Computed values

NF$_3$ (#160) by the Bethe-Salpeter equation for an X-ray absorption spectrum (on r2SCAN's bands) => σ$_{abs}$ at the first F K-edge XAS peak (BSE) 4.79 Mb